First-principles data

1. RePtS2Te2 (Imm2), +1% biaxial strain in the (100) plane: DFT-PBEsol N(E) within ~0.4 eV of EF 0.472 states/eV per atom, E(ε) − E(0) 1.086 meV/atom, average in-plane stress (σxx + σyy)/2 (tensile > 0) 0.763 GPa
2. AsGaSe2Te, 2D slab, +3% biaxial strain in its plane: DFT (LDA) E(ε) − E(0) 14.47 meV/atom, mean in-plane stress (σxx + σyy)/2 (negative in compression) 2.952 N/m
3. MnFePt3Ni3 (P4mm): SevenNet-l3i5 (machine-learned potential) VRH shear modulus G 70.55 GPa, E_Hill 194.5 GPa, stiffness matrix element C11 367.2 GPa, stiffness matrix element C12 247.4 GPa, stiffness matrix element C13 229.7 GPa, stiffness matrix element C33 291.2 GPa
4. AuCuBr2 (P-4m2), on the lattice of AgCuBr2: r2SCAN+D3(BJ) theoretical bandgap 0.42 eV
5. TiBiSc2O6 (R32), at 4 GPa: PET-OMat-S (machine-learned potential) average volume per atom 12.4 Å³/atom
6. Hf2SSe3, 2D slab: DFT-PBEsol formation energy from the elements -1.39 eV atom⁻¹
7. strontium cerate (P3m1), -3% biaxial strain in the (0001) plane, other dimensions held: DFT-PBE (remark: without LO-TO splitting) ω_max(Γ) 512 cm-1
8. Y2Re4SiGeC2 (Amm2): DFT-PBEsol average volume per atom 15.5 Å³/atom